DFT results

Calculations on a Zn atom (bonded to 4 O; 3.85 Å from the defect) at an O vacancy (charge +2; the missing O was bonded to 1 In and 2 Zn; nearest metals Zn at 2.6 Å, Zn at 2.7 Å, In at 3.1 Å, Zn at 3.5 Å and Ga at 3.6 Å) in a-InGaZnO4 (cooling rate 270 K/ps) with r2SCAN (remark: not checked against measurements; a learned potential made the glass; includes a lasting rearrangement of the glass; without the cell's charged background, about 0.2 eV higher per unit of positive charge; with the core hole its sign may differ) yield an initial-state zinc 1s core-electron binding energy minus its mean value in the film without defects of -0.22 eV and a defect-induced initial-state shift in the Zn 1s binding energy of the same atom of 0.00 eV.